FeCoPd6 (P4/mmm, No. 123) by r2SCAN -> formation energy -0.1 eV per atom
LiRh2Zn3 (Cmmm) by r2SCAN -> formation energy -0.5 eV per atom
ZrWMoO8 (P3m1) by r2SCAN+D4 -> formation energy -2.6 eV per atom
AuAlTeS (Cc, No. 9) by r2SCAN+rVV10 -> formation energy -0.5 eV per atom
TmCu4Be (R3m, No. 160) by r2SCAN -> formation energy -0.2 eV per atom
Lu2MnZrO6 (P21/c, No. 14) by r2SCAN+U -> formation energy -3.5 eV per atom
LiMnVO4 (Cmcm, No. 63) by HSE06 -> formation energy -2.4 eV per atom
Sc2OSe2 (C2/m) by HSE06 -> formation energy -2.5 eV per atom
Ca3GeBr2 (C2/m, No. 12) by HSE06 -> formation energy -1.4 eV per atom
Sr4Ca11CrO16 (I4/mmm) by r2SCAN0 -> formation energy -3.0 eV per atom
ZnAlPS (R3m) by r2SCAN+rVV10 -> formation energy -0.9 eV per atom
LuNiGa (Pnma, No. 62) by r2SCAN -> formation energy -0.7 eV per atom
Er2Sn2O7 pyrochlore by HSE06 -> formation energy -2.7 eV per atom
RbAuS3 (C2/c) by r2SCAN+rVV10 -> formation energy -0.5 eV per atom
Cs16MgHg7I8Br24 (Cm, No. 8) by HSEsol -> formation energy -1.4 eV per atom
Dy4Cu3Ga (R-3m, No. 166) by r2SCAN -> formation energy -0.4 eV per atom